Simulation summary

Ru3Sc3BAs2 (P-62m, hexagonal)
functional: DFT (r2SCAN)
lowest plasma frequency ωp along any direction: 1.07 eV
largest plasma energy ħω_p along any direction: 4.56 eV
rms group velocity of electrons at the Fermi energy: 4.72 10⁵ m/s
resistivity–MFP product: 32.0 10⁻¹⁶ Ω m²
resistivity–mean free path product along the most favorable axis: 12.2 10⁻¹⁶ Ω m²
resistivity times electron mean free path along the axis where the product is largest: 172.4 10⁻¹⁶ Ω m²

AlAgNa (Cmcm, orthorhombic)
functional: DFT (r2SCAN)
lowest plasma frequency ωp along any direction: 3.10 eV
largest plasma energy ħω_p along any direction: 6.81 eV
rms group velocity of electrons at the Fermi energy: 10.04 10⁵ m/s
resistivity–MFP product: 16.3 10⁻¹⁶ Ω m²
resistivity–mean free path product along the most favorable axis: 11.2 10⁻¹⁶ Ω m²
resistivity times electron mean free path along the axis where the product is largest: 47.0 10⁻¹⁶ Ω m²